In₂Se₅S (P1, #1), uniaxial strain ε = +2% along [001] / HSE06+D3(BJ) (remark: without LO-TO splitting) / highest optical phonon frequency at Γ: 308 1/cm
Ba₂InO₃Cl (P4/nmm, #129) / DFT (r2SCAN) (remark: without LO-TO splitting) / highest optical phonon frequency at Γ: 575 1/cm
Ca₂Zn₃ (Immm, #71) / DFT-PBEsol (remark: without LO-TO splitting) / highest optical phonon frequency at Γ: 197 1/cm
Na₂SnGeI₆ (R3, #146) / DFT (r2SCAN) (remark: doubtful: this method may have relaxed the cell to another structure than the given one; without LO-TO splitting) / highest optical phonon frequency at Γ: 167 1/cm